1. ordered CsBr₀.₅I₀.₅ in P4/mmm, no. 123: MACE-MPA-0 (machine-learned potential) frequency of the lowest Γ-point optical mode (negative values denote imaginary frequencies) 31.28 cm^-1
2. AuGaTe2 in C2/m: MACE-MPA-0 (machine-learned potential) frequency of the lowest Γ-point optical mode (negative values denote imaginary frequencies) 18.45 cm^-1
3. K₃TaO₈ in I-42m, no. 121: r²SCAN frequency of the lowest Γ-point optical mode (negative values denote imaginary frequencies) 43.20 cm^-1, average high-frequency dielectric constant 2.603, zero-frequency electronic refractive index (directional average) 1.613, optical birefringence (extraordinary minus ordinary) 0.020
4. LiInPI in R3m, no. 160: PET-OMat-S (machine-learned potential) frequency of the lowest Γ-point optical mode (negative values denote imaginary frequencies) -25.22 cm^-1
5. GeSiN₂O in P2₁, no. 4, -0.75% biaxial strain in the (010) plane: GGA-PBEsol frequency of the lowest Γ-point optical mode (negative values denote imaginary frequencies) 158.8 cm^-1, average high-frequency dielectric constant 3.722, zero-frequency electronic refractive index (directional average) 1.929
6. Mg₂ZnO₃ in I4/mmm, no. 139, +4.5% shear strain between [001] and [110]: GGA-PBEsol frequency of the lowest Γ-point optical mode (negative values denote imaginary frequencies) 159.0 cm^-1, average high-frequency dielectric constant 3.850, zero-frequency electronic refractive index (directional average) 1.962
7. ordered In₀.₅Ga₀.₅S₀.₅Se₀.₅ in P3m1, no. 156: DFT-LDA frequency of the lowest Γ-point optical mode (negative values denote imaginary frequencies) 19.81 cm^-1
8. Si3C in P-4m2, +3.6% biaxial strain in the (001) plane: DFT-LDA frequency of the lowest Γ-point optical mode (negative values denote imaginary frequencies) 194.2 cm^-1